Compound	Space group	Functional	Remark	Magnetization M [Bohr magnetons per atom]
Dy2MgS4	Fd-3m	GGA-PBEsol	4f moments left out	0.00